First-principles data

r2SCAN+SOC gives orthorhombic W$_6$NbTa (Imm2) (remark: doubtful: it includes the strain energy of another functional's geometry) a formation enthalpy of -0.1 eV per atom.

r²SCAN predicts that the (100) surface of LuCuCoP2 (I-4m2) (5.6 Å film) has a calculated E$_{gap}$ of 0.0 eV.

TM predicts that monoclinic Au$_6$Pd$_2$Hf (C2/m) has a density of states within about 0.2 eV of the Fermi energy of 0.346 states/eV per atom.

HSE06 predicts that the (100) surface of BaPd2InAl (P4/nmm) (6.8 Å film) has a work function of 3.4 eV.

PBEsol predicts that orthorhombic Al$_3$Rh$_3$IrCo$_2$Ti$_3$ (Imm2) has a bulk elastic modulus of 215 GPa.

PBEsol predicts that the orthorhombic Nb$_3$B$_4$(0 1 0) surface (Immm) (8.2 Å film) has a work function of 4.4 eV. Experiment gives Nb3B4 (Immm) a work function of 3.89 eV (298 K).

PBEsol predicts that tetragonal MoW$_2$Ge$_3$Si$_3$ (I4mm) has a C33 of 440.4 GPa, a C44 of 181.9 GPa, a VRH Poisson's ratio of 0.176, a speed of sound (longitudinal, polycrystalline) of 6.569 km s⁻¹, a polycrystalline transverse sound velocity of 4.119 km s⁻¹ and a θ$_D$ from elastic constants of 558.9 K.

PBEsol gives zinc-blende gallium antimonide (F$\bar{4}$3m) a calculated E$_{gap}$ of 0.0 eV. Experimentally, it has a band gap of 0.75 eV (zincblende, 300 K).

PET-OMat-S (machine-learned potential) predicts that a neutral vacancy on the In sublattice in tetragonal In$_2$Zr$_9$Mg (P4/mmm) (24-atom cell, from the pure elements) has a defect formation enthalpy ΔH$_f$ of 3.3 eV.

HSE03 gives the tetragonal Ru$_5$Hf$_4$Y(1 1 0) surface (P4/mmm) (9.1 Å film) a calculated E$_{gap}$ of 0.0 eV.

HSEsol gives SrNiRuGe2 (F222) a density of states within about 0.4 eV of the Fermi energy of 0.260 states/eV per atom.

HSE06+D3(BJ) gives Ca substituting for Li in LiO8 (P-1) (1 in 4) (remark: doubtful: a missing or small moment may come from starting with too little spin, or none) an energy of substitution of -3.1 eV.

OFR2 gives Y substituting for Lu in LuCo3B2 (P6/mmm) (1 in 6) a density of states within about 0.4 eV of the Fermi energy of 0.598 states/eV per atom.

PBEsol gives the (10-10) surface of Mn3Cu4Ge2 (P-62m) (17.9 Å film) an E$_{surf}$ of 1.5 J/m^2.

LDA predicts that tetragonal Ta$_2$ZrC$_3$ (I4/mmm) (remark: doubtful: it includes the strain energy of another functional's geometry) has a formation enthalpy of -0.8 eV per atom.

rVV10 gives a neutral vacancy on the Y sublattice (9-fold site) in monoclinic Y$_2$I$_3$ (C2/m) (30-atom cell) a total magnetization of the cell of 3 μB and a maximum site-projected spin moment of 0.492 μB.